First-principles data

| Formula | Case | Method | Wiberg bond order of the Ge–O bond to the ligand's phenolic group | min. Ge–O(hydroxo) Wiberg bond order (WBO) | max. WBI(Ge–OH) |
|---|---|---|---|---|---|
| aqueous [Ge(C9H6NO)(OH)5]²⁻ ion | octahedral, singlet, ligand bound by 1 phenolic O; ligand, in any protonation state: 8-hydroxyquinolinate | ωB97M-V/SMD//B3LYP-D4 with no outer waters | 0.41 | 0.55 | 0.59 |